When monoclinic Mg2Sn2GeO8(100) (C2/m) (slab thickness = 15.0 Å) is calculated with PBEsol, the surface energy γ is 0.78 J/m².
When the (11-20) surface of MgYbGa4 (P-6m2) (10.9 Å film) is calculated with PBEsol, the surface energy γ is 1.07 J/m².
When tetragonal YScCu2(110) (P4/mmm) (slab thickness = 7.0 Å) is calculated with HISS (remark: doubtful: it includes the strain energy of another functional's geometry), the surface energy γ is 1.24 J/m².
We ran PBEsol on tetragonal PrCuSb2(100) (P4/nmm) (slab thickness = 6.5 Å) and found that its surface energy γ is 0.99 J/m².
We ran HSE06 on tetragonal ScV2Ga4(101) (I4/mmm) (slab thickness = 4.0 Å) (remark: doubtful: it includes the strain energy of another functional's geometry) and found that its surface energy γ is 1.53 J/m².
We ran r2SCAN on tetragonal MoAl(100) (P4/nmm) (slab thickness = 8.0 Å) and found that its surface energy γ is 2.73 J/m².
When tetragonal Hf4RuZn3(110) (P4/mmm) (slab thickness = 11.5 Å) is calculated with LDA (remark: doubtful: it includes the strain energy of another functional's geometry), the surface energy γ is 2.35 J/m².
We ran MS0 on tetragonal Ti4FeZn(110) (P4/mmm) (slab thickness = 8.3 Å) (remark: doubtful: it includes the strain energy of another functional's geometry) and found that its surface energy γ is 2.15 J/m².
We ran SevenNet-0 (machine-learned potential) on tetragonal YPdAuAg(100) (I-4m2) (slab thickness = 8.3 Å) and found that its surface energy γ is 0.88 J/m².
When the (001) surface of La3RhSe2 (I4/mmm) (8.9 Å film) is calculated with HSE06 (remark: doubtful: it includes the strain energy of another functional's geometry), the surface energy γ is 0.35 J/m².
We ran PET-MAD-S 1.6 (machine-learned potential) on tetragonal Mg2Sn5(100) (P4/mbm) (slab thickness = 10.4 Å) and found that its surface energy γ is 0.49 J/m².
We ran PBEsol on the (100) surface of LaNi4In6 (I-42m) (10.0 Å film) and found that its surface energy γ is 1.47 J/m².